According to r2SCAN ΔSCF on r2SCAN+rVV10 geometries, a Cu atom (in C5HCuF6O2; bonded to 2 O, and to O of the surface) of the adsorbed product of the step O-H* + Cu(hfac)2 → O-Cu(hfac)* + Hhfac on α-cristobalite SiO2(101) with 4.9 single silanols per nm² (coverage 0.61 per nm²) (remark: its lab check passed, but had no case like this; its calibration, in a metal, may not carry over; the product may have lower forms; less sure, as electrons probably drifted into a level that the hole pulls down; about the mean of a spin-split line; functionals disagree widely; less sure for a transition metal in a compound) has a Cu 2p3/2 binding energy (referenced to the vacuum level of the adsorbate-free surface, calibrated to one measured line) of 939.73 eV.
According to DD-PBE0 on HSE06 geometries, a nearest-neighbor Li_i–Zn_Ga pair in beta-Ga2O3 (charge +1, spin 1/2, on the Ga site with 4 O at a mean 1.84 Å, about C1 symmetry, nucleus: Zn with 4 O at 1.85 to 2.02 Å and 1 Li at 2.27 Å, part of the defect, 1.92 Å from the atom with the most spin) has a ⁶⁷Zn quadrupolar coupling constant CQ of -25.4 MHz and a Voronoi spin population of the atom of 0.002 electrons.
At the hybrid DFT (HSE06) level, a nearest-neighbor P_Si–P_C pair in 4H-SiC (4H polytype, charge +1, spin 1/2, on the hexagonal site of C and the quasi-cubic site of Si, about Cs symmetry, nucleus: C with 4 Si at 1.88 to 1.89 Å, 4.49 Å from the atom with the most spin, mean of 2 alike) (remark: this charge is never the stable one) shows an isotropic HFCC for ¹³C of 18.1 MHz, a dipolar part of the ¹³C hyperfine interaction, (A∥ − A_iso)/2 of 0.73 MHz, a Voronoi spin population of the atom of 0.009 electrons, a s-orbital spin population in the atom's PAW sphere of 0.003 electrons and a p contribution to the site's PAW-sphere spin magnetisation of 0.004 electrons.
At the harmonic transition-state theory on RPBE//rev-vdW-DF2 level, the reaction Ru(MeCp)2* → Ru(MeCp)* + (MeCp)* on Ru(0001) precovered with 7.5 O per nm² (simulation cell of 1.59 nm² in the surface plane) (remark: DFT didn't follow the whole path; may be too fast, as any rise to the separated fragments isn't counted) shows a log10 of the reactive sticking probability at 300 °C, assuming no blocking by the layer of -27.0.
At the HSE06-D3(BJ)//r2SCAN+rVV10 level, the reaction Ga(NH3)* + 3 F* → Ga vacancy + GaF3(NH3)(g) at a top Ga atom (originally bonded to 5 F) on amorphous GaF3 (a-GaF3) (lateral cell area of 1.39 nm²) (remark: not checked against measurements; one site of one small amorphous model) shows an E_des of the etch product of 2.68 eV.
According to DFT (r2SCAN), Os on Sn's site in rutile SnO2 (P42/mnm) (net spin 1 μB at charge +3 and 0 μB at charge +2) (remark: one charge would lose its carrier to a band; the carrier changes its orbital on the way; such barriers missed their lab check, and real ones can be far lower) has a classical thermal barrier for electron capture from the 1D configuration-coordinate model, starting charge state +3 of 0.87 eV, a Marcus barrier for electron capture in charge state +3 of 1.00 eV, a classical activation energy for hole capture at charge +2, from the CC diagram of 0.42 eV and a Marcus barrier for hole capture in charge state +2 of 0.42 eV.
At the DFT (r2SCAN) level, O_i close to the Si(001)–Si2N2O boundary (0.6 Å into the Si from interface 2, bonded to 2 Si at charge 0, bonded to 2 Si at charge -2) (remark: one site in one model; its rebonding leaves an atom further out short of a bond; the defect moves or rebonds away from this site; the same calculation in HSE06 missed its lab check) shows an effective correlation energy U_eff at charge state -1 of -4.15 eV.
At the binary-encounter-Bethe (BEB) theory on G0W0 levels//ωB97X-D3(BJ) level, gaseous Pt(CO)3(py) (name: tricarbonyl(pyridine)platinum) (remark: not checked against measurements) shows a total electron ionization cross section at 70 eV of 29.5 Å², a total electron ionization cross section at 100 eV of 29.3 Å², a total electron ionization cross section at 200 eV of 23.9 Å², a total electron ionization cross section at 500 eV of 14.4 Å² and a total electron ionization cross section at 1000 eV of 8.85 Å².
At the DFT (r2SCAN) level, the recoil ejection of Hf from the surface of reconstructed m-HfO2(001), clean until 2.8 O per nm² were replaced by S (Hf launched straight out along the surface normal, 4×Hf-O + 2×Hf-S bonds, 1.16 Å under the highest atom, A = 1.06 nm², T = 0 K) (remark: not checked against measurements) shows an unrelaxed removal energy of neutral Hf (all atoms fixed) of 21.90 eV.
At the HSE06 on r2SCAN geometries level, an O atom (bonded to 2 Ga and 1 Zn at 1.81 to 2.45 Å) in amorphous GaZnO_x (Ga/Zn = 2/1) (quenched structure 6, no defects) (remark: such values missed their lab check; a learned potential made the glass) shows a ¹⁷O NMR quadrupolar coupling parameter C_Q of 4.54 MHz.
At the harmonic transition-state theory on optB88-vdW//rev-vdW-DF2 level, Al(CH2CHCH2)(C2H5)* dissociation to Al(CH2CHCH2)* + C2H5* on NiAl(100)-Al (remark: the same calculation in rev-vdW-DF2 missed its lab check on barriers; the barrier may be far too high, as the path may not begin at the reactant's lowest pose) shows a log10 of the rate constant of the forward reaction in s⁻¹ at 200 °C of 1.8, a log10 of the rate constant of the forward reaction in s⁻¹ at 300 °C of 3.6, a log10 of the rate constant of the forward reaction in s⁻¹ at 400 °C of 4.9 and a log10 of the site-normalized backward rate constant in s⁻¹ at unit coverages, 300 °C of 2.3.
At the hybrid DFT (HSE06) level, F_O in amorphous In-Ga-Zn-O (In:Ga:Zn = 1:2:1) (O site originally coordinated by Zn (1.99 Å), two In (2.16 and 2.23 Å) and Ga (2.18 Å)) (remark: a learned potential made the glass; not checked against measurements; one site in one model) shows a Fermi level, counted upwards from the conduction band minimum, at which the ion takes two electrons and parts into a neutral O vacancy and a distant ion (charge +1) of 0.31 eV.